Al2Se3S2 [Cm], -2% uniaxial strain along [010]
functional: HSE06
longest distance from Se to its first shell of neighbours: 2.855 Å
mean transverse strain: 0.868 %

Ti2AsPSe8 [C2/m], (001) in-plane biaxial strain of -1.2%
functional: r²SCAN+D3(BJ)
longest distance from Se to its first shell of neighbours: 2.617 Å
strain normal to the (001) plane: 0.490 %

Ti3Se5 [C2/c], +2.4% uniaxial strain along [010]
functional: r2SCAN
longest distance from Se to its first shell of neighbours: 2.665 Å
mean transverse strain: -0.569 %

VHf2S2Se4 [Cm], (001) in-plane biaxial strain of -1%
functional: r²SCAN+D3(BJ)
longest distance from Se to its first shell of neighbours: 2.698 Å
strain normal to the (001) plane: 0.878 %

TiSn2S2Te2Se2 [C2/m], -2% biaxial strain in the (100) plane
functional: r²SCAN+D3(BJ)
longest distance from Se to its first shell of neighbours: 2.712 Å
strain normal to the (100) plane: 2.179 %

SbSe2 [C2/m]
functional: HSE06+D3
remark: doubtful: the result may have an error that comes from the set-up or the analysis
longest distance from Se to its first shell of neighbours: 2.870 Å